Crystal & System & Method & Remark & Binding energy to a neighboring Ir vacancy (positive = attractive) [eV] \\
\hline
substitutional Na on the Ir site in amorphous Ir$_{45}$Ta$_{55}$ & mean over sites & PBEsol on r2SCAN geometries & not checked against measurements; a learned potential made the glass; only 2 sites gave a value; sites were chosen for an easy hop of the host's atom & 0.03 \\
Nb on Ir's site in amorphous Ir45Ta55 & mean over sites & r2SCAN & not checked against measurements; a learned potential made the glass; some hops differ from the host atom's; only 1 site gave a value; sites were chosen for an easy hop of the host's atom & -0.10 \\